Formula  Functional  Result
cubic LaNi2(111)/gallium selenide (0001) [P63/mmc]  r2SCAN+rVV10  d_min (film–substrate) 2.31 Å; interfacial dipole energy -2.29 eV
hexagonal nickel arsenide (10-10)/gallium selenide (0001) [P63/mmc]  r2SCAN+rVV10  d_min (film–substrate) 3.20 Å; interfacial dipole energy 0.28 eV
Fd-3m LaMg2(100) on P212121 BaGeO3(001)  r2SCAN+rVV10  d_min (film–substrate) 2.00 Å; interfacial dipole energy 1.85 eV
P63/mmc AuSn(0001) on P63/mmc Ti3Al(0001)  r2SCAN+rVV10  d_min (film–substrate) 2.52 Å
Pm-3m MgAg(111) on R-3m Sr2NBr(0001)  r2SCAN+rVV10  d_min (film–substrate) 2.61 Å; interfacial dipole energy -0.38 eV
rhombohedral SrSn2As2(0001)/orthorhombic strontium metatantalate (101)  r2SCAN+rVV10  d_min (film–substrate) 2.21 Å; interfacial dipole energy 1.40 eV
orthorhombic Pd7Se4(110)/rhombohedral strontium cyanamide (01-12)  r2SCAN+rVV10  d_min (film–substrate) 2.17 Å; interfacial dipole energy 1.72 eV
titanium disilicide (111) [Fddd]/tetragonal magnesium bismuthate (100)  r2SCAN+rVV10  d_min (film–substrate) 1.61 Å; interfacial dipole energy -0.62 eV
rhombohedral antimony(0001)/tetragonal Cu2CdGeTe4(110)  r2SCAN+rVV10  d_min (film–substrate) 2.54 Å; interfacial dipole energy -0.47 eV
P4/mbm Nb3B2(100) on Fm-3m KH(100)  r2SCAN+rVV10  d_min (film–substrate) 2.00 Å; interfacial dipole energy 3.33 eV
P63/mmc Ti2InN(0001) on I4/m Ga2Te5(100)  r2SCAN+rVV10  d_min (film–substrate) 2.61 Å; interfacial dipole energy -0.33 eV
Fm-3m PtIn2(111) on F-43m LiZnP(110)  r2SCAN+rVV10  d_min (film–substrate) 2.56 Å; interfacial dipole energy 0.42 eV
tetragonal iron platinum (001)/monoclinic arsenic telluride (201)  r2SCAN+rVV10  d_min (film–substrate) 2.33 Å; interfacial dipole energy -0.06 eV
I4/mmm In(101) on Fm-3m CeO2(111)  r2SCAN+rVV10  d_min (film–substrate) 2.24 Å; interfacial dipole energy -0.52 eV
C2/m Pt3Si(10-1) on Pnma MoO3(100)  r2SCAN+rVV10  d_min (film–substrate) 1.61 Å; interfacial dipole energy -1.41 eV
R-3m Sb(0001) on Pnma LaFeO3(110)  r2SCAN+rVV10  d_min (film–substrate) 2.14 Å; interfacial dipole energy 0.43 eV
Pm-3n Nb3Au(100) on Pnma P2O5(100)  r2SCAN+rVV10  d_min (film–substrate) 2.27 Å; interfacial dipole energy 0.58 eV
tetragonal indium bismuthide (001)/tetragonal Ba4As2O(101)  r2SCAN+rVV10  d_min (film–substrate) 2.85 Å; interfacial dipole energy 2.35 eV
cubic cobalt monosilicide (110)/monoclinic dicopper tin trisulfide (010)  r2SCAN+rVV10  d_min (film–substrate) 2.16 Å; interfacial dipole energy 0.16 eV
cubic YMg(111)/cubic zirconia(111)  r2SCAN+rVV10  d_min (film–substrate) 2.00 Å; interfacial dipole energy 0.00 eV
Pnma PdSi(011) on C2/c SnNb2O6(100)  r2SCAN+rVV10  d_min (film–substrate) 1.67 Å; interfacial dipole energy 1.12 eV
cubic TbMg(110)/orthorhombic gadolinium scandate (100)  r2SCAN+rVV10  d_min (film–substrate) 2.17 Å; interfacial dipole energy 1.19 eV
hexagonal tungsten carbide (10-11)/orthorhombic magnesium tetraboride (100)  r2SCAN+rVV10  d_min (film–substrate) 1.62 Å
Immm Nb3B4(001) on P2/c InTaO4(010)  r2SCAN+rVV10  d_min (film–substrate) 2.17 Å; interfacial dipole energy 0.83 eV
cubic nickel monoaluminide (110)/tetragonal silver gallium telluride (110)  r2SCAN+rVV10  d_min (film–substrate) 2.31 Å; interfacial dipole energy 0.52 eV
cubic rhodium silicide (110)/orthorhombic phosphorus(010)  r2SCAN+rVV10  d_min (film–substrate) 2.32 Å; interfacial dipole energy 0.48 eV
orthorhombic YGe(010)/trigonal Mg4Nb2O9(0001)  r2SCAN+rVV10  d_min (film–substrate) 2.35 Å; interfacial dipole energy 1.01 eV
orthorhombic ditungsten carbide (010)/orthorhombic SrCaGe(001)  r2SCAN+rVV10  d_min (film–substrate) 2.55 Å; interfacial dipole energy 2.27 eV
cubic thorium mononitride (111)/orthorhombic arsenic pentoxide (101)  r2SCAN+rVV10  d_min (film–substrate) 2.14 Å; interfacial dipole energy -1.55 eV
hexagonal yttrium disilicide (11-20)/tetragonal digallium pentatelluride (100)  r2SCAN+rVV10  d_min (film–substrate) 2.62 Å; interfacial dipole energy -1.79 eV
rhombohedral Pd20Te7(11-20)/tetragonal barium triselenide (100)  r2SCAN+rVV10  d_min (film–substrate) 2.43 Å; interfacial dipole energy 0.00 eV
orthorhombic Pd2B(110)/rhombohedral CuRhO2(10-14)  r2SCAN+rVV10  d_min (film–substrate) 1.34 Å